Calculated properties

Mg₂Rb₂S₂Se (C2/m) was studied in r²SCAN+rVV10, where its calculated band gap equals 2.14 eV.